Simulation summary

| Crystal | Space group | Functional | Result |
|---|---|---|---|
| Zr₃WRe₅(101̄1) slab | R3̄m, no. 166 | r²SCAN | surface energy γ 2.9 J m-2 |
| OsInGa₂ | Pmn2₁, no. 31 | r2SCAN+rVV10 | rigidity modulus 72 GPa; Young's modulus (Y) 181 GPa |